We ran rev-vdW-DF2 on VHfZrNbO8 in I-4, #82 (remark: doubtful: it includes the strain energy of another functional's geometry) and found that its energy of mixing from VHf2NbO8 and VZr2NbO8 in the I-4 structure is 0.570 meV/atom.